Computed values

In_Au⁰ in Au2Cu3InSn6 (R-3, no. 148) (24-atom cell, from the pure elements) was studied in r2SCAN meta-GGA, where its E_form equals 0.61 eV. Within OFR2, a neutral Mg vacancy in MgAg2Cu (I-4m2) (36-atom cell, from the pure elements) (remark: doubtful: it includes the strain energy of another functional's geometry) is found to have an E_form of 1.65 eV. the Mg3Se2Te (010) surface (Cc, no. 9) (6.5 Å film) was studied in r2SCAN+rVV10 (remark: doubtful: it includes the strain energy of another functional's geometry), where its γ_surf equals 0.56 J/m^2. Within r2SCAN meta-GGA, Ca4Ga8Sn3Ge (I4/mmm) is found to have a theoretical density of 5.436 g/cm^3, an average nearest-neighbour interatomic distance of 2.982 angstrom, a unit-cell parameter a of 8.976 angstrom, a cell length c of 8.697 angstrom, a mean nearest-neighbour (NN) distance of tin for a coordination number of 12 of 3.185 angstrom and a mean nearest-neighbour (NN) distance of germanium for a coordination number of 12 of 3.016 angstrom. Within HSE06 hybrid DFT, AgInSe2 (silver indium selenide) (R-3m, no. 166) is found to have a theoretical width of the largest electronic gap close to E_F of 0.200 eV and a theoretical occupied-unoccupied gap of 0.200 eV. In experiments on AgInSe2 (chalcopyrite, I-42d), the band gap is 1.24 eV (300 K). the Ti3Pd4In2 (10-10) surface (P-3m1, no. 164) (7.7 Å film) was studied in LDA+SOC (remark: doubtful: it includes the strain energy of another functional's geometry), where its γ_surf equals 1.76 J/m^2. Ga_Fe (site 1 of 2) in Cs7Fe4F15 (P21/c, no. 14) (1 in 8) was studied in HSE06 hybrid DFT (remark: doubtful), where its theoretical width of the largest electronic gap close to E_F equals 1.991 eV. Within DFT (PBEsol), Ti6CuTe2 (P-62m, no. 189) is found to have a cell volume per atom of 17.1 Å3/atom.